DFT results

Compound  System  Functional  r(Si–As_leaving) [Å]  Magnitude of the imaginary vibrational frequency [cm^-1]
second transition state in the aqueous cleavage of the Si-As bond of Si(OH)3-AsH2 (a cluster model of arsenic-doped silicon) by OH⁻  3 further explicit waters, etchant at 1 mol/L, associative path; at this point: Si-As breaks  B3LYP-D4/C-PCM  2.859  80